Simulation summary

At the B2GP-PLYP-D3(BJ)//ωB97X-D3(BJ) level, the gas-phase dissociative ionization e⁻ + SnCl4(OH2) → SnCl3(OH2) + Cl⁺ + 2 e⁻ (remark: not checked against measurements) shows a thermochemical threshold E_th(0 K) of 16.28 eV.

According to CCSD(T)//ωB97X-D3(BJ), dissociative electron capture by gaseous TiF3Cl to give TiF3⁻ and atomic chlorine (remark: not checked against measurements; some of this molecule's thresholds have a large triples correction; spin-contaminated) has a thermochemical threshold E_th(0 K) of 3.09 eV.

At the r²SCAN-D4//ωB97X-D3(BJ) level, the gas-phase electron-impact dissociative ionization GeOBr + e⁻ → O⁺ + GeBr + 2e⁻ (remark: not checked against measurements) shows a thermochemical threshold E_th(0 K) of 18.01 eV.

At the ωB97M-V//ωB97X-D3(BJ) level, the gas-phase ion-pair dissociation e⁻ + SnHI → SnH⁺ + I⁻ + e⁻ (remark: not checked against measurements) shows a thermochemical threshold E_th(0 K) of 6.93 eV.

According to CCSD(T)//ωB97X-D3(BJ), the formation of the PbOCl⁺/Cl⁻ ion pair (cation rearranged) in electron collisions with free PbOCl2 molecules (remark: not checked against measurements) has a thermochemical threshold E_th(0 K) of 6.52 eV.

At the CCSD(T)//ωB97X-D3(BJ) level, the gas-phase electron-impact dissociative ionization TiCl3I + e⁻ → Cl⁺ + TiCl2I + 2e⁻ (remark: not checked against measurements; some of this molecule's thresholds have a large triples correction) shows a thermochemical threshold E_th(0 K) of 16.90 eV.

According to r²SCAN-D4//ωB97X-D3(BJ), the gas-phase dissociative electron attachment e⁻ + NiO(OH) → Ni(OH)⁻ + O (remark: not checked against measurements; a ground state's spin is unsure) has a thermochemical threshold E_th(0 K) of 3.23 eV.

At the r²SCAN-D4//ωB97X-D3(BJ) level, the gas-phase dissociative ionization e⁻ + RhOI → RhI⁺ + O + 2 e⁻ (remark: not checked against measurements; includes a large, rough spin-orbit shift; a ground state's spin is unsure) shows a thermochemical threshold E_th(0 K) of 12.37 eV.

According to B2GP-PLYP-D3(BJ)//ωB97X-D3(BJ), the gas-phase ion-pair formation e⁻ + CHF2CF2CH2F → CHF2CFCH2F⁺ + F⁻ + e⁻ (parent molecule: 1,1,2,2,3-pentafluoropropane) (remark: not checked against measurements) has a thermochemical threshold E_th(0 K) of 10.33 eV.

At the r²SCAN-D4//ωB97X-D3(BJ) level, the gas-phase dissociative electron attachment e⁻ + GaMe(NH3) → Ga(NH3)⁻ (as loosely held pieces) + CH3 (remark: not checked against measurements) shows a thermochemical threshold E_th(0 K) of 2.20 eV.

At the PBE0-D3(BJ)//ωB97X-D3(BJ) level, electron-impact ion-pair formation from gas-phase CF3SO3H producing SO2(OH)⁻ and CF3⁺ (parent molecule: trifluoromethanesulfonic acid) (remark: not checked against measurements) shows a thermochemical threshold E_th(0 K) of 8.74 eV.

According to B2GP-PLYP-D3(BJ)//ωB97X-D3(BJ), the gas-phase ion-pair formation e⁻ + Sn(O2CH) → Sn⁺ + O2CH⁻ + e⁻ (remark: not checked against measurements) has a thermochemical threshold E_th(0 K) of 7.72 eV.

According to CCSD(T)//ωB97X-D3(BJ), the MgBr⁺ + OH⁻ channel in the electron-impact ion-pair dissociation of gas-phase MgBr(OH) (remark: not checked against measurements) has a thermochemical threshold E_th(0 K) of 10.53 eV.

According to PBE0-D3(BJ)//ωB97X-D3(BJ), the gas-phase dissociative electron attachment e⁻ + RuCp(SiH3)(CO) → RuCp(SiH3)⁻ + CO (remark: not checked against measurements; a ground state's spin is unsure) has a thermochemical threshold E_th(0 K) of 1.86 eV.

At the r²SCAN-D4//ωB97X-D3(BJ) level, the gas-phase dissociative ionization e⁻ + Ir(C5Me5)(C2H4) → Ir(C2H4)⁺ + C5Me5 + 2 e⁻ (remark: not checked against measurements) shows a thermochemical threshold E_th(0 K) of 11.55 eV.

According to ωB97M-V//ωB97X-D3(BJ), the gas-phase dissociative ionization e⁻ + InH2(NHMe) → InH(NHMe)⁺ + H + 2 e⁻ (remark: not checked against measurements) has a thermochemical threshold E_th(0 K) of 9.61 eV.